First-principles data

Calculations on a two-dimensional (2D) nanosheet of Cl1 I1 Pb1 with HSEsol (remark: doubtful: it includes the strain energy of another functional's geometry) yield an energy of mixing from PbI2 and PbCl2 as such sheets of 4.661 meV/atom.